DFT results

Formula	Case	Theory	Remark	Result
W(110) + adatom	added W atom (originally bonded to 4 W) carrying 6 CO, 1.77 nm² cell	r²SCAN+rVV10	a state may be metastable	q_Bader(W) 1.55 e; sum of the Bader charges of the ligands -4.90 e; outward relaxation of the W atom 0.63 Å; shortest bond distance from the W atom to the surface 2.83 Å; number of bonds anchoring the tungsten atom to the surface that remain 3
α-As₂Se₃	tungsten-on-arsenic substitution (W_{As}), on the 4e site with 3 Se neighbours at a mean 2.43 Å	r²SCAN+rVV10	-	Bader charge on W for defect charge state q = +3 1.46 e; Bader charge on W for defect charge state q = +2 1.39 e; Bader charge on W for defect charge state q = 0 1.32 e; Bader charge on W for defect charge state q = -3 1.22 e